Computed values

crystal	system	method	remark	quadrupole coupling C_Q of ⁷¹Ga [MHz]
non-crystalline In-Ga oxide of metal composition In:Ga = 1:5	Ga atom (bonded to 5 O; 3.48 Å from the defect) at an O vacancy (charge 0; the missing O was bonded to 1 In and 2 Ga; nearest metals Ga at 1.6 Å, Ga at 2.1 Å, In at 2.2 Å, Ga at 3.0 Å and Ga at 3.3 Å)	HSE06 on r2SCAN geometries	such values missed their lab check; a learned potential made the glass; the sign means little, as η is near 1	11.0
amorphous In-Ga-Zn oxide (In:Ga:Zn = 1:4:1)	Ga atom (bonded to 5 O; 2.49 Å from the defect) at interstitial H (charge -1; as a hydroxyl; nearest metals Ga at 2.4 Å, Ga at 2.5 Å, Ga at 2.6 Å, Ga at 3.0 Å and In at 3.1 Å)	LAK on r2SCAN geometries	such values missed their lab check; a learned potential made the glass; metals trap two of the electrons, and in HSE06 such forms are almost never as stable as charge +1	14.5
amorphous Ga-Zn oxide (Ga:Zn = 5:1)	Ga atom (bonded to 4 O; 3.84 Å from the defect) at interstitial H (charge -1; as H on metal; nearest metals Ga at 1.6 Å, Ga at 2.3 Å, Ga at 2.8 Å, Ga at 2.9 Å and Zn at 3.0 Å)	HSE06 on r2SCAN geometries	such values missed their lab check; a learned potential made the glass; usually not the lowest form at this charge	16.4